Al2GeO4 (space group Ama2) was studied in r²SCAN, where its electron occupation of the 2p subshell per oxygen atom equals 5.2 and its O 2p-band center vs. VBM (occupied states) equals -3.45 eV.